Simulation summary

formula & symmetry & functional & zz component of the I electric-field-gradient tensor in its principal axis system [×10²¹ V/m²] & EFG asymmetry parameter η at the I site & I quadrupolar coupling constant C$_{Q}$ (absolute value) [MHz] & I NQR frequency ν$_{NQR}$ (highest line) [MHz] \\
\hline
Mg(SH)I & P63mc & r²SCAN+rVV10 & 2.47 & 0.00 & 41.1 & 12.3 \\